Calculated properties

detachment of the CCHCHCHCH ring from Rh(cyclo[CCHCHCHCH])* on Rh(211), with both the ring and Rh remaining adsorbed | harmonic transition-state theory on RPBE//rev-vdW-DF2 (remark: an adsorbate's ring lies on the surface, and has nearly left its metal) | base-10 logarithm of the forward reaction rate constant in s⁻¹ at 200 °C: 3.7 | base-10 logarithm of the forward reaction rate constant in s⁻¹ at 300 °C: 5.4 | base-10 logarithm of the forward reaction rate constant in s⁻¹ at 400 °C: 6.5
the reaction Ir(hfac)(CO)2* → Ir(CF3C(O)CC(CF3)O)(CO)2* + H* on Ir(211) precovered with 7.7 O per nm², 1.82 nm² cell, hfac: hexafluoroacetylacetonate | harmonic transition-state theory on RPBE//rev-vdW-DF2 (remark: the barrier may be far too high, as the path may not begin at the reactant's lowest pose; may be too fast, as any rise to the separated fragments isn't counted; the reactant is unbound in this method, so this means little) | base-10 logarithm of the forward reaction rate constant in s⁻¹ at 200 °C: -27.3 | base-10 logarithm of the forward reaction rate constant in s⁻¹ at 300 °C: -20.4 | base-10 logarithm of the forward reaction rate constant in s⁻¹ at 400 °C: -15.5
reaction Ru(EtCp)(dmpd)* → Ru(EtCp)* + dmpd* on Ru(0001) precovered with 7.5 CO per nm², 1.59 nm² cell, dmpd: 2,4-dimethylpentadienyl | harmonic transition-state theory on rev-vdW-DF2 (remark: this method missed its lab check on clean surfaces' barriers; the barrier may be too high, as the path starts above the reactants' lowest state; DFT didn't follow the whole path; may be too fast, as any rise to the separated fragments isn't counted) | base-10 logarithm of the forward reaction rate constant in s⁻¹ at 200 °C: -4.7 | base-10 logarithm of the forward reaction rate constant in s⁻¹ at 300 °C: -1.8 | base-10 logarithm of the forward reaction rate constant in s⁻¹ at 400 °C: 0.3